Task: estimate the r²SCAN result for B in place of Si at the B20 CoSi(001) ∥ O-terminated α-quartz SiO₂(0001) coincidence interface (substituting on the most compressed Si site, one solute atom per 1.54 nm², matched at 8:7 surface cells, rotated by 0°, SiO₂ strained by 2.9% and 1.8%) (remark: not checked against measurements; an idealized interface, with no sites tried inside the SiO2; the partner has distorted; the host has moments that may be an artifact; the interface was relaxed in a higher electronic state).
Answer: segregation energy from a substitutional site in bulk CoSi (negative if bound) -0.71 eV